α-In2Se3-structured In2S3 single layer, relaxed from a polar start, fourfold metal below and sixfold above
functional: r2SCAN+rVV10
remark: not checked against measurements; another form is lower than the polar one
height difference h between the uppermost and lowermost atomic planes: 6.36 Å
height of the middle anion above the metals' mean: 0.377 Å
OOP 2D polarization (positive when pointing up): -14.51 pC/m
ΔV (vacuum above minus vacuum below): -1.639 V

NbOI2-structured monolayer NbOCl2, relaxed from a polar start
functional: r2SCAN+rVV10
remark: not checked against measurements
height difference h between the uppermost and lowermost atomic planes: 3.90 Å
in-plane component of the 2D polarization: 144 pC/m
effective charge from the dipole moment per metal atom divided by its polar displacement: 9.8 e